First-principles data

rev-vdW-DF2 gives the band of the Si-H stretch of SiH bonded to Si (one mode per cell) at the reacting site after the step SiH3* → SiH* + H2(g) (at two bonded surface atoms (Si-SiH3 and Si-H)) on otherwise H-covered Si(110) (1.3 nm² cell) (remark: the product may have lower forms) a mean length of the bonds involved in the stretch of 1.539 Å.
r²SCAN+rVV10 gives the band of the symmetric Si-Cl stretch of Cl bonded to Si (one mode per cell) at the reacting site after the step O-H* + Si2Cl6 → O-Si(SiCl3)Cl2* + HCl (SiCl3 = trichlorosilyl) on amorphous SiO2 with 4.1 OH per nm² (1.5 nm² cell) (remark: one small patch, and a learned potential made the glass; the product may have lower forms) a mean length of the bonds involved in the stretch of 2.039 Å and a longitudinal interatomic force constant (Cartesian IFC) of the bond of 15.4 eV/Å².